First-principles data

reaction MoO2(acac)2* → MoO2(CH3C(O)CC(CH3)O)(acac)* + H* on Mo(110) precovered with 1.1 acac per nm², 1.75 nm² cell, acac: acetylacetonate | r2SCAN+rVV10//rev-vdW-DF2 (remark: the same calculation in rev-vdW-DF2 missed its lab check on clean surfaces' barriers; the barrier may be far too high, as the path may not begin at the reactant's lowest pose; the search may have missed a lower arrangement of the layer; the clean surface's value is doubtful) | energy of the transition state less that on the clean surface, both relative to the gas: 0.05 eV
reaction Ru(acac)2(CO)2* + O* → Ru(acac)(CO)2* + CH3C(O)2CHC(CH3)O* on Ru(10-15) precovered with 5.9 O per nm², 1.69 nm² cell, acac: acetylacetonate | rev-vdW-DF2 (remark: this method missed its lab check on clean surfaces' barriers; the barrier may be too high, as the path starts above the reactants' lowest state; the saddle has no imaginary mode on a rigid slab; the layer rearranges into a higher form than its reference, and a lower one may exist; the search may have missed a lower arrangement of the layer; the clean surface was searched harder than the layer; DFT didn't follow the whole path; the clean surface's cell may differ in width; the clean surface's value is doubtful; it binds differently on the clean surface) | energy of the transition state less that on the clean surface, both relative to the gas: 3.03 eV
the reaction Ir(C2H4)2(acac)* → Ir(C2H4)2* + acac* on Ir(211) precovered with 6.6 CH3 per nm², 1.82 nm² cell, acac: acetylacetonate | optB88-vdW//rev-vdW-DF2 (remark: the same calculation in rev-vdW-DF2 missed its lab check on clean surfaces' barriers; the barrier may be far too high, as the path may not begin at the reactant's lowest pose; DFT didn't follow the whole path; it binds differently on the clean surface) | energy of the transition state less that on the clean surface, both relative to the gas: 3.18 eV
CO loss from adsorbed Rh(hfac)(CO)2, Rh(hfac)(CO)2* → Rh(hfac)(CO)* + CO*, on Rh(211) at an O precoverage of 5.6 nm⁻², 1.78 nm² cell, hfac: hexafluoroacetylacetonate | RPBE//rev-vdW-DF2 (remark: it binds differently on the clean surface) | energy of the transition state less that on the clean surface, both relative to the gas: 1.38 eV